DFT results

Compound	Space group	Case	Method	Result
YRh7	#225	substitutional copper impurity at the rhodium site (next to 12 Rh), 1 in 28	optB88-vdW	density of states within about 0.4 eV of the Fermi level 1.058 states/eV per atom
(11-20)-oriented Sc4NiCu2Ga surface	#166	9.1 Å film	PBEsol	work function 3.61 eV